Computed values

Task: estimate the HSE06 hybrid DFT result for HgCd2SSe2 (Imm2).
Answer: energy of formation -0.60 eV per atom

Q: What does PET-OMat-S (machine-learned potential) give for NbNi2Ag3Al2 intermetallic (No. 156)?
A: The energy of formation is -0.02 eV per atom.

Q: What does r2SCAN meta-GGA give for Mo2IrCo intermetallic (No. 123)?
A: The energy of formation is -0.08 eV per atom.

Q: What does r2SCAN meta-GGA give for Co6Pd2Sn3Sb (Pmm2) (remark: doubtful: it includes the strain energy of another functional's geometry)?
A: The energy of formation is 0.10 eV per atom.

Task: estimate the HSE06 hybrid DFT result for the europium copper arsenide EuCuAs (No. 129) (remark: doubtful: it includes the strain energy of another functional's geometry).
Answer: energy of formation -0.86 eV per atom

Task: estimate the r2SCAN meta-GGA result for AuCu3Sn4 (C2/m).
Answer: energy of formation -0.03 eV per atom

Task: estimate the DFT-LDA result for SrPtSb2O6 (No. 146) (remark: doubtful: it includes the strain energy of another functional's geometry).
Answer: energy of formation -1.54 eV per atom

Q: What does GGA-PBEsol give for the chromium titanium niobium nitride CrTi2NbN4 (No. 119)?
A: The energy of formation is -1.42 eV per atom.